DFT results

* InCl3 precursor or reactant on a fluorinated monoclinic HfO2(-111) surface with 18.3 fluorine atoms per nm², undissociated, 0.76 molecules/nm²: RPBE-D3//r²SCAN+rVV10 (remark: not checked against measurements; partly dissociated, with a bond stretched by over 18%; counts from the monomer, though the vapour can be largely dimers; the surface is metastable, as it has a lower form; a bond of the surface opens) ΔE_ads (negative means binding) -0.50 eV
* amorphous multicomponent oxide with In, Ga and Zn cations in a mole ratio of 4:1:1, O atom (bonded to 3 In at 2.06 to 2.09 Å) (the lower in coupling of 2 such), undefected host, quenched structure no. 1: LAK on r²SCAN geometries (remark: such values missed their lab check; a learned potential made the glass) ¹⁷O quadrupolar coupling constant C_Q 3.03 MHz